DFT results

Formula & Space group & Method & Calculated offset of the absorption onset above the band gap [eV] & E_onset (direct absorption, α = 10/μm) [eV] & Direct contribution to the absorption coefficient at 589 nm [per μm] & η_max of an ideal 0.5 μm thick solar cell (direct transitions only) [%] \\
\hline
Sn2P2Se6 (tin hexaselenohypodiphosphate) & #7 & r2SCAN+rVV10 shifted to the HSE06 gap & 0.21 & 2.59 & 0.00 & 16.4 \\